At the B3LYP-D4/C-PCM level, the second intermediate in the aqueous cleavage of the Si-O bond of Si(OH)F2-OH by F⁻ (3 further explicit waters, etchant at 1 mol/L, associative path; at this point: adduct) shows a Si-O distance (bond to the leaving group) of 1.743 Å.
According to transition-state theory on rev-vdW-DF2//r2SCAN+rVV10, the reaction C2H3O2* + H* → AcOH at a full inhibitor layer of acetic acid (bound by AcOH + OH* → C2H3O2* + H2O; 3.4 per nm²) on amorphous SiO2 with 4.1×10¹⁴ OH/cm² (1.45 nm² of surface per supercell) (remark: r2SCAN+rVV10 missed its lab check on layers' densities and losses; one patch of a glass that a learned potential made; the slab has a lower form) has a Arrhenius activation energy of the forward reaction (250 °C) of 1.28 eV, a log10 of the rate constant of the forward reaction in s⁻¹ (250 °C) of 0.8, a log10 of the reverse rate constant in s⁻¹ (250 °C) of 6.6, a Arrhenius activation energy of desorption of the gaseous product (250 °C) of 0.61 eV and a log10 of the rate constant of desorption of the gaseous product in s⁻¹ (250 °C) of 11.2.
According to HSE, an O atom (bonded to 1 H at 1.00 Å and 2 Al at 1.80 to 1.83 Å; bonded to the added H; 2.0 Å into the amorphous Al2O3 from the interface) at an O vacancy with added 2 H (charge +4; 0.3 Å into the amorphous In3GaZn2O8 from the interface) in a stack of a-Al2O3/a-In3GaZn2O8 stack (remark: one small model of the interface; includes a wider rearrangement of the stack; the passivant doesn't stay bonded at the defect; a lower structure may be missing) has an intrinsic-atomic-orbital (IAO) charge of O (ground state) of -0.79 e.
At the r2SCAN on HSE06 geometries level, Al-site Si (Si_Al) in α-Al2O3 (charge 0, spin 1/2, about C3 symmetry, nucleus: Al with 6 O at 1.92 Å, 2.81 Å from the atom with the most spin) (remark: this charge is never the stable one) shows a quadrupole coupling eQVzz/h of ²⁷Al of 1.67 MHz and a net spin on the atom (in its Voronoi cell) of -0.001 electrons.
At the r²SCAN level, an In atom (neighbours O at 2.11, 2.15, 2.25 and 2.31 Å; H at 1.80 Å; nearest metal Zn at 3.06 Å; 1.8 Å from the defect) at an O vacancy holding one H (charge -1; as H on metal; the missing O was bonded to 2 In and 1 Zn; nearest metals In at 1.9 Å, Zn at 2.1 Å, In at 2.2 Å, In at 3.2 Å and Zn at 3.6 Å) in amorphous In-Zn mixed oxide with a molar In-to-Zn ratio of 1:1 (remark: such values missed their lab check, which had only other elements; a learned potential made the glass; the structure isn't a minimum in HSE06; it may ionize in a larger cell; metals trap two of the electrons, and in HSE06 such forms are almost never as stable as charge +1) shows a quadrupole coupling C_Q of ¹¹⁵In of 247 MHz and a field-gradient asymmetry η of 0.86.
At the DD-PBE0 level, N on O's site in amorphous InGaZnO4 (at an O site originally bonded to Ga at 1.84 Å, Zn at 1.96 Å, In at 2.19 Å) (remark: a learned potential made the glass; not checked against measurements, and a related check on crystals missed; a single hole may be bound too weakly; one site in one model; includes a lasting rearrangement of the glass) shows an effective correlation energy U of 0.88 eV.
According to HSE, the monoclinic P21/c polymorph of ZrO2 doped with lanthanum (6.25% of metal sites, each cation plane normal to the polar phase's b axis filled before the adjacent one is started) and compensated by oxygen vacancies (1.56% of oxygen sites) (relaxed lattice, Zr30La2O63 simulation cell) has a mean static permittivity (at fixed strain) of 20.3, a lowest principal static permittivity (at fixed strain) of 17.3, a middle principal static permittivity (at fixed strain) of 21.2 and a highest principal static permittivity (at fixed strain) of 22.4.
At the r2SCAN+rVV10 level, Cr at an interstitial site (Cr_i) in trigonal Te (remark: a lower state may be missing) shows a unpaired electrons (charge +2) of 4, a unpaired electrons (charge +1) of 5, a unpaired electrons (charge 0) of 4, a local moment on the Cr atom (charge +2, in its PAW sphere) of 3.34 μB, a local moment on the Cr atom (charge +1, in its PAW sphere) of 3.55 μB and a local moment on the Cr atom (charge 0, in its PAW sphere) of 3.33 μB.
According to ωB97M-V//ωB97X-D3(BJ), the breakup of the free negative ion ZrI3⁻ into ZrI2 and I⁻ fragments (remark: not checked against measurements; a ground state's spin is unsure) has a dissociation energy at 0 K of 2.59 eV.
At the HSE06 on r2SCAN geometries level, an O atom (bonded to 1 In and 2 Ga; 1.89 Å from the defect) at interstitial H (charge +1; as a hydroxyl; nearest metals Ga at 2.4 Å, Zn at 2.6 Å, In at 2.6 Å, Ga at 3.1 Å and Ga at 3.5 Å) in amorphous In-Ga-Zn oxide (In:Ga:Zn = 1:1:4) (remark: such values missed their lab check; a learned potential made the glass) shows a quadrupole coupling C_Q of ¹⁷O of 3.84 MHz.
At the r²SCAN level, Al interstitial in a-Zn2SiO4 (most stable site in each amorphous cell, cell-averaged) (remark: not checked against measurements; a learned potential made the glass; charge or spin leaves the guest in some cells; a charge between them is left out, as it didn't stay on the guest) shows a transition level above valence band (+3/+1) of 2.13 eV.
According to r2SCAN ΔSCF, an O atom (bonded to 4 Hf at 2.04 to 2.83 Å; 2.6 Å from the defect's centre; 4.5 Å into the amorphous HfO2 from the electrode's outer plane) at an O vacancy (4.3 Å into the amorphous HfO2 from the electrode's outer plane) in a stack of amorphous HfO2 between TiN(001) electrodes (remark: atoms' shifts narrowly missed their lab check; one small model of the interface; the stack has a lower, rebuilt form; the shift's zero is unsure by a few tenths of an eV) has a core-level O 1s binding-energy shift (relative to the mean line 3 to 5.5 Å from the metal in the amorphous HfO2 without the defect) of -0.16 eV.